First-principles data

formula & space group & case & method & result \\
\hline
theta-tantalum nitride & P-6m2 & (11-20) surface, 5.9 Å slab & DFT-PBEsol & mean distance to the closest neighbouring atom 2.103 angstrom; film thickness (nucleus to nucleus) 4.179 angstrom; smallest interatomic separation 2.048 angstrom \\
monoclinic aluminum chloride & C2/m & isolated sheet, thickness of 2 layers & PBE+D3(BJ) & mean distance to the closest neighbouring atom 2.332 angstrom; geometric thickness (center to center of the outermost atoms) 8.582 angstrom; average interlayer distance d 5.906 angstrom \\
rhombohedral YAgF$_{4}$ & R-3m & (11-20) surface, 7.9 Å slab & DFT-PBE & mean distance to the closest neighbouring atom 2.229 angstrom; film thickness (nucleus to nucleus) 6.143 angstrom; smallest interatomic separation 2.156 angstrom \\
double perovskite Ba$_{2}$CaMoO$_{6}$ & - & (110) surface, 5.9 Å slab & DFT-PBEsol & mean distance to the closest neighbouring atom 2.089 angstrom; film thickness (nucleus to nucleus) 5.112 angstrom; smallest interatomic separation 1.771 angstrom \\